Relaxed structures from a DFT study of an As dangling bond (backed by three Ga) near the interface of HfO2 on GaAs(110)

They can include metastable forms and reference structures, such as a clean host or a free molecule. Learned potentials proposed many of the starting structures, and made any amorphous part.

A reaction's end (As48Ga48H5Hf39O78, charge +1), relaxed in r2SCAN:
218
Lattice="11.3358 0 0 0 12.0234 0 -0.0142 0.5917 27.5038" pbc="T T T"
Ga 8.206 2.268 0.114
As 1.254 0.112 0.301
As 6.897 4.372 0.292
Ga 2.833 2.054 0.434
As 1.322 4.044 0.434
Ga 8.686 10.383 0.483
Ga 8.49 6.171 0.628
As 7.332 8.33 0.647
Ga 2.655 10.154 0.579
As 1.293 8.081 0.724
Ga 2.625 6.029 0.804
Ga 5.84 0.199 2.194
As 9.815 2.189 2.176
Ga 0.016 0.244 2.391
As 4.298 2.134 2.414
Ga 11.298 4.104 2.447
Ga 5.655 4.189 2.411
As 4.308 10.255 2.37
As 4.322 6.224 2.497
Ga 5.697 8.257 2.496
As 9.96 10.269 2.549
As 9.943 6.156 2.557
Ga 11.244 8.216 2.692
As 7.078 0.19 4.343
Ga 8.508 2.178 4.268
As 1.433 0.238 4.412
Ga 2.913 2.187 4.432
As 1.462 4.181 4.389
As 7.079 4.17 4.413
Ga 2.861 10.262 4.39
Ga 2.851 6.215 4.468
Ga 8.468 6.179 4.495
As 1.462 8.233 4.544
As 7.107 8.223 4.487
Ga 8.499 10.246 4.494
As 9.929 2.214 6.286
Ga 0.021 0.224 6.427
Ga 5.682 0.204 6.356
Ga 0.025 4.21 6.367
Ga 5.671 4.207 6.423
As 4.253 10.239 6.413
As 4.274 2.201 6.46
As 4.281 6.223 6.46
As 9.931 6.214 6.458
Ga 0.018 8.221 6.518
Ga 5.673 8.242 6.457
As 9.954 10.233 6.475
Ga 8.486 2.234 8.261
As 1.472 4.231 8.343
As 7.105 0.203 8.352
As 7.076 4.228 8.429
Ga 8.496 6.232 8.445
Ga 2.833 10.245 8.417
As 1.424 0.222 8.461
Ga 2.855 2.21 8.453
Ga 2.891 6.223 8.474
As 1.459 8.212 8.502
As 7.094 8.267 8.46
Ga 8.549 10.243 8.476
As 9.965 2.271 10.194
Ga 5.692 0.224 10.348
Ga 0.067 4.258 10.307
As 9.922 6.221 10.434
Ga -0.002 0.269 10.466
As 4.241 2.193 10.48
Ga 5.682 4.184 10.461
As 4.318 6.251 10.493
Ga 0.036 8.192 10.491
Ga 5.673 8.274 10.453
As 10.001 10.221 10.487
As 4.181 10.289 10.462
Ga 8.621 2.251 12.193
As 1.614 4.331 12.214
As 7.285 12.224 12.225
Ga 8.41 6.217 12.36
Ga 8.555 10.151 12.45
As 7.109 4.168 12.464
As 7.034 8.248 12.467
Ga 2.74 10.193 12.479
Ga 2.923 2.28 12.583
Ga 3.049 6.267 12.601
As 1.408 8.175 12.555
As 1.081 0.596 12.719
As 10.525 2.139 13.793
Ga 5.669 12.181 13.952
Ga 0.136 4.484 14.074
As 9.712 6.133 14.397
As 4.125 10.323 14.381
Ga 5.703 4.204 14.519
Ga 11.173 8.118 14.451
Ga 5.629 8.289 14.497
As 4.324 2.131 14.589
As 4.299 6.236 14.721
As 9.685 10.056 14.694
Ga 10.906 12.085 14.897
H 7.716 1.537 15.208
H 7.883 2.265 15.152
O 1.218 5.069 15.409
O 6.451 11.658 15.614
H 6.518 8.593 15.743
O 6.987 4.196 15.976
O 0.401 8.004 16.331
O 0.008 0.68 16.628
Hf 4.358 11.919 16.645
Hf 8.328 5.61 16.744
Hf 1.571 6.236 16.852
O 9.06 3.765 17.245
O 8.665 7.849 17.214
O 6.522 6.326 17.435
Hf 10.233 9.037 17.364
Hf 7.21 11.578 17.42
O 3.077 1.176 17.494
O 5.862 1.186 17.476
O 2.731 10.735 17.502
Hf 6.934 2.856 17.615
O 3.231 7.471 17.648
Hf 10.384 2.326 17.742
O 2.899 4.902 17.713
O 8.551 1.273 17.791
O 5.359 10.499 17.785
O 8.972 10.636 17.819
O 5.106 3.771 17.866
O 0.216 5.504 18.041
Hf 4.648 5.933 18.041
Hf 1.3 12.163 18.129
O 1.088 2.439 18.237
Hf 3.216 3.01 18.403
Hf 3.698 9.274 18.509
O 0.069 10.397 18.689
O 8.706 5.9 18.752
Hf 7.417 7.546 18.953
O 10.61 7.918 19.075
O 10.832 0.919 19.225
O 5.274 7.749 19.254
O 7.224 11.767 19.509
Hf 9.304 11.702 19.618
O 7.162 3.213 19.655
O 10.415 3.447 19.687
Hf 10.546 5.909 19.655
O 2.146 9.057 19.881
O 7.689 9.261 19.884
O 1.942 0.648 20.026
O 4.928 5.22 19.988
O 4.346 2.127 20.051
O 2.258 3.741 20.068
O 4.205 10.345 20.242
Hf 0.153 9.138 20.399
Hf 0.733 2.392 20.478
Hf 6.276 10.447 20.687
O 7.247 6.804 20.845
O 8.907 1.241 21.002
Hf 5.535 3.437 20.974
Hf 8.769 3.385 20.954
O 0.67 6.38 21.042
O 10.119 10.588 21.094
O 9.413 5.273 21.244
Hf 3.505 0.58 21.276
Hf 5.254 6.769 21.298
O 3.285 7.054 21.458
Hf 2.259 5.157 21.573
O 5.431 12.086 21.636
O 10.042 8.025 21.704
Hf 3.123 9.15 21.766
O 5.294 8.803 21.9
O 0.16 1.273 22.118
O 0.881 3.693 22.131
O 7.218 4.325 22.128
O 4.118 4.287 22.246
O 1.135 8.91 22.251
O 7.53 10.831 22.368
O 2.889 1.873 22.591
Hf 8.182 6.255 22.601
O 3.056 11.048 22.594
O 5.926 2.304 22.717
Hf 9.197 9.566 22.762
Hf 9.661 0.884 22.889
O 9.322 2.983 22.874
Hf 0.199 7.238 23.087
O 5.877 6.49 23.208
O 1.774 5.882 23.393
O 7.746 8.251 23.358
Hf 6.255 12.261 23.433
O 9.995 6.039 23.634
Hf 0.929 2.419 23.779
O 10.032 11.132 23.816
Hf 5.805 8.64 23.938
O 3.535 8.79 23.948
Hf 4.222 3.043 23.969
Hf 7.597 3.174 24.029
O 7.907 1.128 24.07
O 10.258 8.589 24.201
O 5.528 10.593 24.324
O 4.584 0.955 24.503
O 7.813 5.315 24.498
O 10.699 1.442 24.641
Hf 3.403 11.389 24.582
O 1.714 12.452 24.68
O 2.425 3.213 24.849
O 4.006 5.04 24.794
O 0.179 4.212 24.911
O 5.917 3.522 25.029
Hf 5.817 5.674 25.221
O 0.885 7.269 25.183
Hf 2.034 5.249 25.304
O 0.965 9.874 25.336
Hf 9.814 5.082 25.399
Hf 11.302 11.666 25.416
O 5.685 7.613 25.587
Hf 2.556 8.532 25.677
O 8.814 3.364 25.798
Hf 10.735 8.573 26.106
O 3.421 10.307 26.324
O 3.119 6.764 26.433
O 9.737 6.785 26.579
O 10.011 10.428 26.615
H 3.885 2.63 26.794
H 6.41 8.901 26.96
As 7.026 0.71 27.497

A reaction's end (As48Ga48H5Hf39O78, charge +1), relaxed in HSE06:
218
Lattice="11.3358 0 0 0 12.0234 0 -0.0142 0.5917 27.5038" pbc="T T T"
Ga 8.211 2.263 0.119
As 1.248 0.106 0.303
As 6.902 4.366 0.29
Ga 2.829 2.046 0.432
As 1.315 4.036 0.434
Ga 8.688 10.374 0.47
Ga 8.498 6.164 0.63
As 7.33 8.318 0.647
Ga 2.658 10.155 0.577
As 1.297 8.076 0.726
Ga 2.626 6.019 0.8
Ga 5.839 0.189 2.189
As 9.809 2.177 2.193
Ga 0.011 0.232 2.398
As 4.292 2.119 2.412
Ga 5.652 4.172 2.411
As 4.305 10.245 2.374
Ga 11.298 4.089 2.458
As 4.317 6.206 2.501
Ga 5.69 8.242 2.495
As 9.955 10.253 2.538
As 9.946 6.142 2.561
Ga 11.244 8.203 2.7
As 7.069 0.175 4.339
Ga 8.505 2.16 4.296
As 1.425 0.218 4.421
Ga 2.91 2.166 4.435
As 1.456 4.157 4.404
As 7.073 4.151 4.416
Ga 2.86 10.246 4.398
Ga 2.848 6.189 4.479
Ga 8.461 6.16 4.497
As 1.465 8.213 4.55
As 7.095 8.201 4.486
Ga 8.485 10.226 4.476
As 9.916 2.189 6.331
Ga 0.009 0.2 6.439
Ga 5.676 0.183 6.356
Ga 0.014 4.182 6.386
Ga 5.676 4.176 6.436
As 4.245 10.216 6.426
As 9.942 10.207 6.446
As 4.266 2.177 6.466
As 4.273 6.188 6.476
As 9.926 6.187 6.456
Ga 0.006 8.198 6.517
Ga 5.66 8.211 6.461
Ga 8.5 2.194 8.339
As 1.448 4.199 8.37
As 7.076 4.19 8.45
Ga 8.497 6.196 8.445
Ga 2.823 10.223 8.437
Ga 8.523 10.2 8.428
As 7.098 12.197 8.353
As 1.404 0.195 8.478
Ga 2.834 2.18 8.455
Ga 2.859 6.197 8.48
As 1.444 8.19 8.5
As 7.082 8.213 8.457
As 9.971 2.221 10.319
Ga 5.644 12.211 10.319
Ga 0.067 4.21 10.358
Ga 5.611 4.193 10.435
As 9.929 6.18 10.437
Ga 5.621 8.244 10.427
As 10.018 10.173 10.398
As 4.217 2.172 10.478
As 4.238 6.222 10.518
Ga 0.052 8.142 10.512
As 4.178 10.232 10.47
Ga 0.018 12.233 10.523
Ga 8.481 2.305 12.218
As 7.252 12.221 12.177
As 1.526 4.182 12.329
Ga 8.371 6.227 12.319
Ga 8.503 10.143 12.262
As 7.01 4.211 12.437
As 7.006 8.238 12.424
Ga 2.744 10.224 12.515
Ga 2.917 2.143 12.593
As 1.433 8.136 12.581
As 1.353 12.244 12.648
Ga 2.97 6.159 12.658
Ga 5.703 12.099 13.95
Ga -0.003 4.529 14.141
As 9.975 2.408 14.198
As 9.626 6.226 14.396
As 4.173 10.239 14.425
As 9.93 10.243 14.352
Ga 5.698 4.174 14.543
Ga 11.183 8.082 14.451
Ga 5.664 8.259 14.506
Ga 11.156 0.356 14.644
As 4.364 2.06 14.569
As 4.305 6.204 14.757
H 8.942 2.456 15.3
H 8.787 10.135 15.337
O 1.148 5.138 15.41
O 6.535 11.679 15.601
H 6.66 8.479 15.696
O 7.025 4.145 15.973
O 0.392 8.057 16.322
O 0.08 0.735 16.515
Hf 4.369 11.949 16.627
Hf 8.329 5.634 16.754
Hf 1.591 6.267 16.852
O 8.689 7.905 17.214
O 9.057 3.837 17.33
O 6.54 6.322 17.446
Hf 10.284 9.037 17.424
Hf 7.233 11.634 17.41
O 3.081 1.214 17.47
O 5.86 1.211 17.463
O 2.733 10.779 17.501
Hf 6.927 2.884 17.635
O 8.536 1.333 17.703
Hf 10.386 2.36 17.677
O 2.902 4.931 17.705
O 3.239 7.505 17.659
O 9.011 10.679 17.733
O 5.369 10.537 17.774
O 5.098 3.803 17.866
Hf 4.65 5.957 18.029
O 0.241 5.564 18.052
Hf 1.31 12.229 18.075
O 1.086 2.477 18.208
Hf 3.219 3.037 18.399
Hf 3.709 9.319 18.499
O 0.037 10.44 18.725
O 8.735 5.979 18.752
Hf 7.429 7.58 18.948
O 10.828 0.951 19.134
O 10.651 7.951 19.09
O 5.292 7.772 19.241
O 7.288 11.783 19.498
Hf 9.36 11.688 19.593
O 7.16 3.226 19.67
O 10.429 3.481 19.68
Hf 10.559 5.915 19.667
O 2.156 9.107 19.888
O 7.722 9.296 19.861
O 1.951 0.698 19.992
O 4.348 2.158 20.045
O 4.929 5.244 19.99
O 2.254 3.77 20.054
O 4.232 10.359 20.229
Hf 0.174 9.169 20.436
Hf 0.734 2.422 20.455
Hf 6.302 10.478 20.671
O 7.257 6.837 20.84
Hf 8.779 3.389 20.943
O 8.966 1.248 20.965
Hf 5.535 3.462 20.986
O 0.674 6.387 21.055
O 10.134 10.616 21.113
O 9.404 5.284 21.238
Hf 3.509 0.601 21.255
Hf 5.268 6.804 21.276
O 3.299 7.074 21.454
Hf 2.274 5.17 21.58
O 5.444 12.109 21.61
O 10.074 8.062 21.702
Hf 3.14 9.169 21.764
O 5.303 8.828 21.893
O 0.176 1.29 22.093
O 0.905 3.697 22.121
O 7.225 4.329 22.125
O 4.116 4.287 22.252
O 1.159 8.916 22.262
O 7.532 10.839 22.356
O 2.903 1.876 22.59
Hf 8.173 6.254 22.601
O 3.071 11.07 22.569
O 5.928 2.316 22.717
Hf 9.202 9.575 22.77
Hf 9.68 0.89 22.869
O 9.318 2.979 22.857
Hf 0.203 7.245 23.091
O 5.886 6.505 23.189
O 1.786 5.898 23.393
O 7.752 8.261 23.352
Hf 6.26 12.273 23.415
O 9.987 6.054 23.629
Hf 0.954 2.412 23.758
O 10.03 11.143 23.813
Hf 5.812 8.649 23.931
O 7.917 1.131 24.043
Hf 4.23 3.039 23.975
Hf 7.609 3.175 24.031
O 3.541 8.841 23.956
O 10.262 8.596 24.199
O 5.544 10.604 24.312
O 4.594 0.951 24.49
O 7.816 5.315 24.493
O 10.722 1.441 24.613
Hf 3.421 11.377 24.568
O 1.724 12.435 24.672
O 2.428 3.218 24.841
O 4.013 5.035 24.799
O 0.187 4.228 24.899
O 5.927 3.53 25.021
Hf 5.821 5.675 25.214
O 0.885 7.276 25.18
Hf 2.037 5.248 25.301
O 0.96 9.87 25.346
Hf 9.822 5.088 25.393
Hf 11.311 11.668 25.41
O 5.693 7.614 25.569
Hf 2.55 8.538 25.683
O 8.823 3.372 25.794
Hf 10.736 8.574 26.106
O 3.418 10.313 26.319
O 3.112 6.767 26.426
O 9.739 6.785 26.577
O 10.011 10.43 26.603
H 3.884 2.619 26.788
H 6.416 8.863 26.957
As 7.028 0.704 27.494

A reaction's end (As48Ga48H5Hf39O78, charge +1), relaxed in HSE06:
218
Lattice="11.3358 0 0 0 12.0234 0 -0.0142 0.5917 27.5038" pbc="T T T"
As 7.041 0.118 0.014
Ga 8.192 2.28 0.093
As 1.239 0.117 0.308
As 6.893 4.382 0.289
Ga 2.823 2.052 0.438
As 1.327 4.043 0.446
Ga 8.69 10.376 0.47
Ga 8.506 6.165 0.629
Ga 2.645 10.159 0.571
As 1.28 8.086 0.726
As 7.332 8.318 0.653
Ga 2.621 6.038 0.794
Ga 5.848 0.197 2.21
As 9.804 2.189 2.211
Ga 0.011 0.244 2.405
As 4.3 2.129 2.42
Ga 5.662 4.183 2.411
As 4.308 10.255 2.373
Ga 11.308 4.09 2.459
As 4.322 6.219 2.501
Ga 5.7 8.251 2.5
As 9.957 6.149 2.567
As 9.955 10.263 2.555
Ga 11.252 8.213 2.703
Ga 8.527 2.168 4.331
As 1.435 0.229 4.429
As 7.086 0.186 4.369
Ga 2.926 2.171 4.442
As 1.47 4.166 4.41
As 7.085 4.164 4.426
Ga 2.88 10.255 4.4
Ga 2.865 6.196 4.48
Ga 8.482 6.167 4.504
As 7.11 8.212 4.498
Ga 8.505 10.233 4.508
As 1.479 8.226 4.555
Ga 5.711 0.186 6.397
As 9.936 2.2 6.384
Ga 0.047 4.183 6.401
Ga 5.7 4.176 6.45
As 4.267 10.229 6.434
Ga 0.041 0.202 6.458
As 4.286 2.183 6.475
As 4.289 6.2 6.485
As 9.956 6.198 6.465
Ga 0.043 8.204 6.532
Ga 5.688 8.215 6.478
As 9.964 10.219 6.487
As 7.147 0.18 8.393
Ga 8.559 2.186 8.438
As 1.475 4.2 8.387
As 1.425 0.201 8.497
Ga 2.875 2.171 8.479
As 7.119 4.194 8.451
Ga 2.899 6.19 8.507
Ga 8.54 6.191 8.461
As 1.467 8.206 8.523
As 7.127 8.222 8.464
Ga 2.874 10.223 8.461
Ga 8.58 10.197 8.508
Ga 0.096 4.187 10.388
Ga 5.756 12.196 10.407
As 4.291 2.16 10.474
As 9.978 2.222 10.462
Ga 5.696 4.157 10.46
As 4.32 6.219 10.511
As 9.942 6.172 10.458
Ga 0.062 8.127 10.534
Ga 5.71 8.233 10.46
As 4.255 10.235 10.476
As 10.013 10.187 10.515
Ga 0.058 12.218 10.564
As 1.601 4.171 12.297
As 7.343 12.229 12.302
Ga 8.428 6.21 12.399
As 7.081 4.19 12.459
As 1.473 8.077 12.537
As 7.069 8.247 12.466
Ga 8.623 10.12 12.548
Ga 2.745 10.152 12.459
Ga 2.963 2.122 12.579
Ga 8.643 2.296 12.551
Ga 3.037 6.12 12.638
As 1.431 12.226 12.609
Ga 5.64 11.999 13.952
Ga 0.087 4.421 14.161
As 9.735 6.187 14.411
Ga 11.234 8.111 14.428
As 4.105 10.171 14.393
As 4.39 2.047 14.541
Ga 5.734 4.132 14.543
Ga 5.67 8.24 14.512
As 10.072 2.417 14.555
As 9.971 10.176 14.6
Ga 11.206 12.294 14.596
As 4.357 6.173 14.701
O 1.257 5.196 15.334
H 8.401 11.995 15.281
H 8.543 0.67 15.535
H 6.605 8.473 15.739
O 6.264 11.493 15.67
O 7.023 4.148 15.96
O 0.416 8.045 16.314
O 0.142 0.628 16.495
Hf 4.36 11.872 16.662
Hf 8.336 5.634 16.754
Hf 1.559 6.28 16.847
O 8.663 7.892 17.197
Hf 10.238 9.068 17.342
O 5.888 1.219 17.407
O 9.003 3.835 17.385
O 6.526 6.307 17.439
Hf 7.245 11.659 17.379
O 3.096 1.194 17.47
Hf 10.37 2.333 17.509
O 2.725 10.736 17.493
Hf 6.934 2.899 17.638
O 3.233 7.484 17.623
O 8.536 1.337 17.727
O 2.887 4.925 17.686
O 8.98 10.672 17.764
O 5.085 3.796 17.859
O 5.352 10.533 17.892
O 0.175 5.537 17.981
Hf 4.636 5.934 18.027
Hf 1.302 12.207 18.065
O 1.068 2.492 18.151
Hf 3.186 3.029 18.38
Hf 3.68 9.284 18.517
O 0.024 10.447 18.706
O 8.709 5.984 18.756
Hf 7.409 7.584 18.933
O 10.643 7.94 19.046
O 10.819 0.984 19.076
O 5.258 7.765 19.235
O 7.275 11.799 19.458
Hf 10.544 5.901 19.636
Hf 9.36 11.728 19.565
O 7.135 3.235 19.677
O 10.431 3.549 19.713
O 2.127 9.069 19.875
O 7.666 9.289 19.864
O 1.928 0.722 19.986
O 4.318 2.165 20.046
O 2.223 3.779 20.033
O 4.891 5.245 19.991
O 4.158 10.37 20.251
Hf 0.691 2.443 20.407
Hf 0.136 9.161 20.385
Hf 6.252 10.502 20.603
O 7.224 6.838 20.828
O 8.956 1.275 20.949
Hf 8.769 3.418 20.923
Hf 5.509 3.466 20.975
O 0.65 6.384 21.038
O 10.104 10.626 21.082
O 9.374 5.32 21.23
Hf 3.473 0.606 21.25
Hf 5.239 6.821 21.264
O 3.271 7.081 21.459
Hf 2.254 5.17 21.566
O 5.416 12.131 21.579
O 10.04 8.071 21.683
Hf 3.102 9.177 21.763
O 5.272 8.84 21.88
O 0.161 1.304 22.071
O 0.903 3.7 22.118
O 7.201 4.343 22.122
O 1.12 8.93 22.243
O 4.089 4.284 22.252
O 7.497 10.852 22.317
O 2.891 1.873 22.614
Hf 8.152 6.271 22.582
O 3.047 11.081 22.583
O 5.914 2.327 22.715
Hf 9.173 9.598 22.732
Hf 9.666 0.916 22.848
O 9.299 3 22.847
Hf 0.176 7.258 23.059
O 5.858 6.521 23.183
O 7.73 8.279 23.334
O 1.759 5.911 23.382
Hf 6.249 12.277 23.378
O 9.966 6.072 23.622
Hf 0.956 2.413 23.735
O 10.011 11.16 23.792
Hf 5.799 8.667 23.907
O 7.897 1.142 24.025
Hf 4.211 3.048 23.973
Hf 7.576 3.187 24
O 3.52 8.848 23.951
O 10.23 8.615 24.181
O 5.529 10.619 24.302
O 4.596 0.965 24.494
O 7.795 5.325 24.481
O 10.713 1.457 24.597
Hf 3.418 11.399 24.566
O 1.709 12.44 24.684
O 2.411 3.23 24.848
O 3.99 5.055 24.791
O 0.169 4.247 24.907
O 5.908 3.552 25.018
Hf 5.801 5.698 25.184
O 0.863 7.294 25.169
Hf 2.013 5.263 25.281
O 0.936 9.88 25.347
Hf 9.797 5.098 25.372
Hf 11.285 11.681 25.386
O 5.687 7.637 25.558
Hf 2.531 8.552 25.665
O 8.799 3.381 25.792
Hf 10.715 8.584 26.074
O 3.398 10.324 26.32
O 3.089 6.785 26.425
O 9.726 6.787 26.575
O 9.992 10.444 26.601
H 3.887 2.616 26.806
H 6.415 8.84 26.963
